First-principles data

Crystal & Space group & Case & Theory & Result \\
\hline
TeSe2 & R-3m & ε_biax = +2% in the (0001) plane & rev-vdW-DF2 & atomic volume 29 Å3/atom \\
TaNbAu2 & P4/mmm & on the lattice of TaNbPd2 & DFT (LDA) & DOS within ~0.2 eV of EF 0.744 states/eV per atom \\
ZnHg2CdTe4 & Pm & - & DFT-PBEsol & S-wave velocity of the polycrystalline material 1.479 km/s; Debye temperature derived from elastic moduli 154.7 K \\
Zn2Cd6SSe7 & P3m1 & ε_biax = +4.5% in the (0001) plane & Stillinger-Weber (force field) & energy difference ΔE with respect to the unstrained lattice 38.18 meV per atom; average in-plane normal stress (+ tensile, − compressive) 4.970 GPa \\
Al9CuMoW & P312 & - & hybrid DFT (HSE06) & calculated bandgap energy 0.0 eV \\
Ir6Zn3ZrAl2 & Immm & +1.5% biaxial strain in the (100) plane, other dimensions held & DFT (r2SCAN) & DOS within ~0.4 eV of EF 0.226 states/eV per atom; energy difference ΔE with respect to the unstrained lattice 10.43 meV per atom; average in-plane normal stress (+ tensile, − compressive) 7.516 GPa \\
MoWSrBaO8 & I-4 & - & DFT-PBEsol & static relative permittivity 10 \\
GaInCu2SeS3 & Cm & - & DFT (r2SCAN) & formation energy per atom -0.7 eV per atom \\